- BiFeO4 [I41md], (110) surface, ending in 2 O over BiFe: r²SCAN Δz of surface O (positive away from the slab center) -0.02 angstrom
- intermetallic SrGa2(10-10) surface [P6/mmm, No. 191], terminated by half a layer of Sr over Ga: r²SCAN Δz of surface Sr (positive away from the slab center) -0.09 angstrom
- AgInP2O7(001) surface [P21/c, No. 14], terminated by half a layer of O over half a layer of O, P, P, O, O, half a layer of O, half a layer of O, O, Ag, 2 In, Ag, O, 2 O, 2 O, O, O, P, P, P, P, O, O, 2 O, 2 O and O: r²SCAN Δz of surface O (positive away from the slab center) -0.03 angstrom
- La3GaOS5(001) surface [Pnma, No. 62], terminated by GaS over S and La: r²SCAN Δz of surface S (positive away from the slab center) -0.40 angstrom, Δz of surface Ga (positive away from the slab center) -1.09 angstrom
- intermetallic Ni3Pd7(510) surface [C2/m, No. 12], terminated by Ni3Pd7 over Ni3Pd7: r²SCAN Δz of surface Ni (positive away from the slab center) -0.09 angstrom
- Pd(AsF6)2(001) surface [P-1, No. 2], terminated by F over F, F and As: r2SCAN+rVV10 Δz of surface F (positive away from the slab center) 0.01 angstrom
- DySI(013) surface [Pmmn, No. 59], terminated by I over Dy, I, S, S and Dy: r2SCAN+rVV10 Δz of surface I (positive away from the slab center) 0.05 angstrom
- Te2O3F2(01-1) surface [P-1, No. 2], terminated by O over TeF: r2SCAN+rVV10 Δz of surface O (positive away from the slab center) 0.01 angstrom